Simulation summary

| Crystal | Symmetry | Case | Method | Remark | Result |
|---|---|---|---|---|---|
| SnW2Se6 | #12 | - | r²SCAN+rVV10 | - | Hill-averaged shear modulus GH 24.40 GPa; E_Hill 60.56 GPa; Voigt-Reuss-Hill Poisson ratio ν_VRH 0.241 |
| ZrAuAl | #216 | - | WC | - | mean atomic volume 20.4 Å³/atom |
| ZrTiLiIn | #99 | - | MACE-MPA-0 (machine-learned potential) | - | lowest q = 0 optical phonon frequency ν_opt (minus sign if imaginary) 111.8 1/cm |
| Li7O2Cl3 | #139 | - | HSE06+BSE | - | binding energy of the first direct exciton 0.798 eV; spectral position of the lowest-energy bright exciton 6.081 eV; n(589 nm) with excitonic effects 1.852 |
| CsLiMnTe2 | #119 | +1.6% biaxial strain in the (001) plane | DFT-r2SCAN | not the ground state; without LO-TO splitting | highest Γ-point phonon frequency 302 1/cm |
| Pb3ZnSn2S6 | C2/m | - | DFT-PBEsol | - | average nearest-neighbor distance at the 6-coordinate Zn site 2.641 Å |
| In6GaP3As4 | #160 | - | DFT-PBEsol | - | lowest q = 0 optical phonon frequency ν_opt (minus sign if imaginary) 26.81 1/cm |
| 2H-NbS2 | - | +6.75% shear strain between [1-100] and [0001] | GFN1-xTB (tight binding) | - | mean density of states in a window of roughly ±0.2 eV centred on EF 1.067 states/eV per atom; total energy per atom referenced to zero strain -15.29 meV per atom; σ_shear -0.927 GPa |